[transition-state theory on rev-vdW-DF2//r2SCAN+rVV10] clean Ru(0001), HfCl4 adsorbed on a full inhibitor layer of hexanethiol (bound by HexSH → C6H13S* + ½ H2; 5.7 per nm²), less one molecule per cell,, surface cell area 1.57 nm² (remark: not checked against measurements; with estimated vibrations): base-10 logarithm of the rate constant for desorption of the intact molecule in s⁻¹ at 150 °C = 12.5
[transition-state theory on ωB97M-V//r2SCAN+rVV10] amorphous HfO2 with 6.7 OH/nm², tetrakis(dimethylamido)hafnium adsorbed on a full inhibitor layer of butylamine (bound by BuNH2 + OH* → C4H10N* + H2O; 4.2 per nm²), surface cell area 1.19 nm² (remark: not checked against measurements; one patch of a glass that a learned potential made; with estimated vibrations): base-10 logarithm of the rate constant for desorption of the intact molecule in s⁻¹ at 150 °C = 10.3, base-10 logarithm of the rate constant for desorption of the intact molecule in s⁻¹ at 250 °C = 12.0
[transition-state theory on rev-vdW-DF2//r2SCAN+rVV10] clean W(110), (cyclopentadienyl)tris(dimethylamido)hafnium adsorbed on a full inhibitor layer of methanesulfonic acid (bound by MeSO3H → CH3SO3* + ½ H2; 6.1 per nm²), surface cell area 1.48 nm² (remark: not checked against measurements; with estimated vibrations): base-10 logarithm of the rate constant for desorption of the intact molecule in s⁻¹ at 150 °C = 11.8
[transition-state theory on optB88-vdW//r2SCAN+rVV10] hydroxylated monoclinic ZrO2(-111), with 4.5 bridging OH per nm², tricarbonyl(trimethylenemethane)ruthenium adsorbed on a full inhibitor layer of (dimethylamino)trimethylsilane (bound by SiMe3(NMe2) + H* → SiC3H9* + C2H7N; 3.0 per nm²), 1.33 nm² cell (remark: not checked against measurements; with estimated vibrations): base-10 logarithm of the rate constant for desorption of the intact molecule in s⁻¹ at 150 °C = 11.9, base-10 logarithm of the rate constant for desorption of the intact molecule in s⁻¹ at 250 °C = 13.0